Simulation summary

LaHI2 in P63/mmc
functional: rVV10
lattice parameter along the a axis: 4.245 Å
unit-cell edge length c: 15.46 Å
mass per unit volume: 5.419 g/cc
average nearest-neighbor distance: 2.876 Å

TiMo3Se2Te6 in P3m1
functional: r²SCAN+rVV10
lattice parameter along the a axis: 3.528 Å
unit-cell edge length c: 27.65 Å
mass per unit volume: 7.014 g/cc
average nearest-neighbor distance: 2.668 Å
shortest Ti–neighbor distance in the first coordination shell: 2.529 Å
longest Ti–X distance (X = first-shell neighbor): 2.782 Å

In5Sn in Cmmm
functional: r²SCAN
lattice parameter along the a axis: 4.798 Å
lattice constant b: 13.44 Å
unit-cell edge length c: 4.930 Å
mass per unit volume: 7.239 g/cc
average nearest-neighbor distance: 3.277 Å

MgZn3O4 in P3m1, +2.25% uniaxial strain along [0001]
functional: r²SCAN
lattice parameter along the a axis: 3.227 Å
unit-cell edge length c: 10.60 Å
mass per unit volume: 4.941 g/cc
average nearest-neighbor distance: 1.977 Å
shortest Mg–neighbor distance in the first coordination shell: 1.963 Å
longest Mg–X distance (X = first-shell neighbor): 1.987 Å

Ta3Nb4 in I4/mmm, -1.5% biaxial strain in the (110) plane
functional: r²SCAN
lattice parameter along the a axis: 3.312 Å
unit-cell edge length c: 22.75 Å
mass per unit volume: 12.18 g/cc
average nearest-neighbor distance: 2.815 Å
shortest Nb–neighbor distance in the first coordination shell: 2.808 Å
longest Nb–X distance (X = first-shell neighbor): 2.889 Å

LaGaSe2 in P21/m
functional: r²SCAN
lattice parameter along the a axis: 5.947 Å
lattice constant b: 4.343 Å
unit-cell edge length c: 8.293 Å
mass per unit volume: 6.059 g/cc
average nearest-neighbor distance: 2.737 Å
angle β between the conventional lattice vectors a and c: 110.3 degrees

MgInBr2Cl in P4/mmm
functional: HSE06
lattice parameter along the a axis: 5.367 Å
unit-cell edge length c: 4.888 Å
mass per unit volume: 3.944 g/cc
average nearest-neighbor distance: 2.777 Å
shortest Cl–neighbor distance in the first coordination shell: 2.444 Å
longest Cl–X distance (X = first-shell neighbor): 2.444 Å

SrCaO2 in I41/amd, +3% uniaxial strain along [110]
functional: r²SCAN
lattice parameter along the a axis: 5.057 Å
unit-cell edge length c: 9.866 Å
mass per unit volume: 4.207 g/cc
average nearest-neighbor distance: 2.410 Å
shortest Sr–neighbor distance in the first coordination shell: 2.531 Å
longest Sr–X distance (X = first-shell neighbor): 2.564 Å

MgZn4Se3Te2 in R3m, +2% biaxial strain in the (0001) plane
functional: HSE06
lattice parameter along the a axis: 4.271 Å
unit-cell edge length c: 51.21 Å
mass per unit volume: 4.791 g/cc
average nearest-neighbor distance: 2.538 Å
shortest Te–neighbor distance in the first coordination shell: 2.643 Å
longest Te–X distance (X = first-shell neighbor): 2.790 Å

CsRbBr2F2 in I4mm, at 2 GPa
functional: r²SCAN
lattice parameter along the a axis: 4.045 Å
unit-cell edge length c: 19.60 Å
mass per unit volume: 4.309 g/cc
average nearest-neighbor distance: 2.543 Å
shortest Br–neighbor distance in the first coordination shell: 2.339 Å
longest Br–X distance (X = first-shell neighbor): 2.638 Å

ErMnCo4 in F-43m
functional: GGA-PBEsol
lattice parameter along the a axis: 6.791 Å
mass per unit volume: 9.711 g/cc
average nearest-neighbor distance: 2.529 Å

AlB2P3 in P3m1, at 5 GPa
functional: GGA-PBEsol
lattice parameter along the a axis: 3.307 Å
unit-cell edge length c: 17.24 Å
mass per unit volume: 2.878 g/cc
average nearest-neighbor distance: 2.009 Å
shortest B–neighbor distance in the first coordination shell: 1.945 Å
longest B–X distance (X = first-shell neighbor): 2.009 Å

chalcopyrite ZnSnP2 in I-42d, -1% biaxial strain in the (001) plane
functional: GGA-PBEsol
lattice parameter along the a axis: 5.567 Å
unit-cell edge length c: 11.39 Å
mass per unit volume: 4.628 g/cc
average nearest-neighbor distance: 2.392 Å
shortest Sn–neighbor distance in the first coordination shell: 2.511 Å
longest Sn–X distance (X = first-shell neighbor): 2.511 Å
observed: unstrained ZnSnP2 (I-42d): a = 5.651 Å; unstrained ZnSnP2 (chalcopyrite, I-42d): density = 4.52 g/cm³ (298 K, X-ray)

BiInS3 in P21/m
functional: r²SCAN
lattice parameter along the a axis: 6.605 Å
lattice constant b: 3.899 Å
unit-cell edge length c: 10.01 Å
mass per unit volume: 5.412 g/cc
average nearest-neighbor distance: 2.646 Å
angle β between the conventional lattice vectors a and c: 90.22 degrees

BaRuAs in P4/nmm, -2% biaxial strain in the (001) plane
functional: r²SCAN
lattice parameter along the a axis: 4.115 Å
unit-cell edge length c: 10.09 Å
mass per unit volume: 6.090 g/cc
average nearest-neighbor distance: 2.729 Å
shortest Ru–neighbor distance in the first coordination shell: 2.424 Å
longest Ru–X distance (X = first-shell neighbor): 2.424 Å

W4Si3Ge5 in Imm2, at 15 GPa
functional: r²SCAN
lattice parameter along the a axis: 4.541 Å
lattice constant b: 9.082 Å
unit-cell edge length c: 7.884 Å
mass per unit volume: 12.08 g/cc
average nearest-neighbor distance: 2.585 Å
shortest Ge–neighbor distance in the first coordination shell: 2.575 Å

RaCd2Sb2 in P-3m1, at 4 GPa
functional: HSE06
lattice parameter along the a axis: 4.719 Å
unit-cell edge length c: 8.090 Å
mass per unit volume: 7.389 g/cc
average nearest-neighbor distance: 2.977 Å
shortest Sb–neighbor distance in the first coordination shell: 2.852 Å
longest Sb–X distance (X = first-shell neighbor): 2.932 Å

ZnCl2 in P42/nmc
functional: r²SCAN+D3(BJ)
lattice parameter along the a axis: 3.667 Å
unit-cell edge length c: 10.61 Å
mass per unit volume: 3.172 g/cc
average nearest-neighbor distance: 2.274 Å
average distance from Cl to its 2 nearest neighbors: 2.274 Å
observed: a = 3.7, c = 10.6 Å (γ), density = 3.09 g/cm³ (β, calculated from lattice parameters)

cubic GeTe in Fm-3m
functional: r²SCAN
lattice parameter along the a axis: 5.975 Å
mass per unit volume: 6.234 g/cc
average nearest-neighbor distance: 2.988 Å
average distance from Ge to its 6 nearest neighbors: 2.988 Å
observed: a = 6.01 Å (rocksalt), density = 5.97 g/cm³ (NaCl type, solid at the melting point)

AgBS2 in I-42d, -3% biaxial strain in the (001) plane
functional: r²SCAN
lattice parameter along the a axis: 5.327 Å
unit-cell edge length c: 8.926 Å
mass per unit volume: 4.794 g/cc
average nearest-neighbor distance: 2.081 Å
shortest B–neighbor distance in the first coordination shell: 1.942 Å
longest B–X distance (X = first-shell neighbor): 1.942 Å

Cd3S2Se in Immm
functional: GGA-PBEsol
lattice parameter along the a axis: 3.862 Å
lattice constant b: 5.486 Å
unit-cell edge length c: 11.62 Å
mass per unit volume: 6.477 g/cc
average nearest-neighbor distance: 2.695 Å

MgZnSSe in Pmm2
functional: r²SCAN
lattice parameter along the a axis: 3.982 Å
lattice constant b: 4.016 Å
unit-cell edge length c: 5.678 Å
mass per unit volume: 3.671 g/cc
average nearest-neighbor distance: 2.412 Å
shortest Zn–neighbor distance in the first coordination shell: 2.374 Å

Co2Zn2Ge in P-3m1
functional: r²SCAN
lattice parameter along the a axis: 3.936 Å
unit-cell edge length c: 4.944 Å
mass per unit volume: 8.042 g/cc
average nearest-neighbor distance: 2.397 Å

Ti2Rh4SiGe in Cmmm, +0.75% biaxial strain in the (001) plane
functional: GGA-PBEsol
lattice parameter along the a axis: 5.587 Å
lattice constant b: 7.144 Å
unit-cell edge length c: 5.527 Å
mass per unit volume: 9.154 g/cc
average nearest-neighbor distance: 2.651 Å
shortest Si–neighbor distance in the first coordination shell: 2.647 Å